Simulation summary

alpha-quartz GeO2 (P3121), Y on Ge's site, charge +2, spin 3/2, about C1 symmetry, nucleus: Y with 7 O at 1.98 to 2.81 Å, part of the defect, 3.3 Å from the atom with the most spin by DFT-HSE06 (remark: a lower, rearranged state exists; a state with opposed spins is lower; the ground state is unsure; the isotropic part lacks core polarization) → ⁸⁹Y HFC principal value (smallest in magnitude) 3.32 MHz, ⁸⁹Y principal hyperfine coupling constant (intermediate in magnitude) 3.83 MHz, largest-magnitude principal value of the ⁸⁹Y hyperfine tensor 4.06 MHz